First-principles data

| formula | system | method | remark | log10[k(250 °C)/s⁻¹] for the adsorbed precursor state reacting |
|---|---|---|---|---|
| model SiOCH: methylated a-SiO2, 2.8 Si-CH3 nm⁻², 1.4 OH nm⁻² | reaction O-H* + Ge2H6 → O-GeH3* + GeH4, at a gas pressure of 10 Pa, in a 1.45 nm² simulation cell | transition-state theory on rev-vdW-DF2//r2SCAN+rVV10 | this method missed its lab check on sticking probabilities; one patch of a glass that a learned potential made; the slab may have a lower form; with estimated vibrations | -6.2 |